First-principles data

Compound  Functional  Remark  Result
Ti-ended 312 MAX-structured Ti3SiC2(0001)–Cd(0001) interface  r2SCAN+rVV10  -  interface separation energy 3.06 J/m^2; work of adhesion (capped at twice the metal surface energy) 0.919 J/m^2; equilibrium contact angle 0 deg; interfacial distance 2.42 angstrom
I41/amd YPO4(110) on P21/m TiS3(001)  r2SCAN+rVV10  -  work of separation per unit area 0.299 J/m^2; shortest nearest-neighbour distance across the interface 2.84 angstrom; interface dipole 0.529 eV
film of bcc Mo(110) on cubic BaSnO3(100)  r2SCAN+rVV10  this method failed a lab check: work of separation  work of separation per unit area 2.74 J/m^2
Pm-3m PrMg(100) on P-31m CaSb2O6(10-11)  r2SCAN+rVV10  this method failed a lab check: work of separation  work of separation per unit area 4.48 J/m^2
film of hexagonal Na3Sb(10-10) on rhombohedral Al2O3(01-12)  r2SCAN+rVV10  -  work of separation per unit area 0.696 J/m^2; shortest nearest-neighbour distance across the interface 2.14 angstrom; interface dipole -1.32 eV
film of cubic ScAl3(100) on tetragonal Hf5Te4(110)  r2SCAN+rVV10  -  work of separation per unit area 1.34 J/m^2; shortest nearest-neighbour distance across the interface 2.72 angstrom; work function difference (film minus the substrate) 1.02 eV
P21/m ZrTe3(001) on P6/mmm AlB2(0001)  r2SCAN+rVV10  -  work of separation per unit area 0.425 J/m^2; shortest nearest-neighbour distance across the interface 3.37 angstrom; work function difference (film minus the substrate) -1.26 eV
film of rock-salt InTe(111) on rhombohedral Bi3Se4(0001)  r2SCAN+rVV10  -  work of separation per unit area 0.565 J/m^2; shortest nearest-neighbour distance across the interface 3.08 angstrom; work function difference (film minus the substrate) -0.682 eV